Calculated properties

With rev-vdW-DF2, we obtain for cleavage of chlorine from surface-bound MoOCl4, with MoOCl3 and Cl both staying adsorbed, on tetragonal MoSi2(112) terminated by silicon (remark: this method puts whole depositions too far uphill; the surface itself rearranges) a reaction energy (each species adsorbed separately) of -1.36 eV.
With PBEsol on HSE06 geometries, we obtain for N in an interstitial position (N_i) in α-quartz SiO2 in P3_221 (charge 0, spin 1/2, about C1 symmetry, nucleus: O with 2 Si at 1.60 to 1.61 Å, 2.65 Å from the atom with the most spin) an isotropic ¹⁷O hyperfine coupling a of -6.99 MHz, an axial ¹⁷O hyperfine coupling b (A∥ = a + 2b) of -2.02 MHz, a quadrupole coupling eQVzz/h of ¹⁷O of -5.39 MHz and a net spin on the atom (in its Voronoi cell) of 0.012 electrons.
Calculations on the reaction RuO4 → RuO3* + O* on clean Pt(111) (supercell area of 1.07 nm²) with r2SCAN+rVV10 (remark: this method missed its lab check on barriers; a structure isn't fully relaxed; its electronic state is in doubt) yield a transition-state energy (relative to the separated reactants) of -1.75 eV.
With r2SCAN+rVV10, we obtain for a free-standing (100) film of 8 cation layers cut from rock salt (Fm-3m) MgO (bare) (remark: not checked against measurements; the k-mesh can miss a band edge) an ionisation energy (mean of both faces) of 5.47 eV, an electron affinity (mean of both faces) of 1.21 eV and a calculated band gap (counting any surface states) of 4.27 eV.
With r²SCAN, we obtain for Ge on Si's site in ZrSi2 in Cmcm (the 4c Si site whose nearest neighbor is Si at 2.39 Å) (remark: not checked against measurements) a formation energy relative to that of Ge's most stable site (extreme Zr-rich limit, where a native defect costs no energy) of 0.09 eV, a formation energy relative to that of Ge's most stable site (extreme Si-rich limit, where a native defect costs no energy) of 0.09 eV and a formation energy relative to that of Ge's most stable site (chemical potentials midway between their two extremes) of 0.09 eV.
With r2SCAN+rVV10 on rescaled rev-vdW-DF2 geometries, we obtain for Ga substituting for one Cu atom at a depth of 3.7 Å in Cu(110) (remark: the same calculation in rev-vdW-DF2 missed its lab check on pure metals) a substitution energy (Ga taken from gaseous GaH3 minus 3/2 H2, Cu returned to solid Cu) of -1.96 eV.
With r²SCAN, we obtain for a substitutional Cu impurity at the Ni site (Cu_Ni) in NiSi2 in Fm-3m (remark: not checked against measurements; the real crystal may never be dilute in its defects) a formation energy relative to that of Cu's most stable site (extreme Ni-rich limit, where a native defect costs no energy) of 1.70 eV, a formation energy relative to that of Cu's most stable site (extreme Si-rich limit, where a native defect costs no energy) of 0.00 eV and a formation energy relative to that of Cu's most stable site (chemical potentials midway between their two extremes) of 0.57 eV.
Calculations on gaseous PN (name: phosphorus mononitride) with ωB97M-V//ωB97X-D3(BJ) yield a P 3p share of the extra electron's orbital in the relaxed anion of 54 %, a N 2p share of the extra electron's orbital in the relaxed anion of 35 %, a share of the extra electron's orbital in the relaxed anion that lies outside the free atoms' occupied shells of 11 % and a root-mean-square radius of the extra electron's orbital in the relaxed anion of 2.0 Å.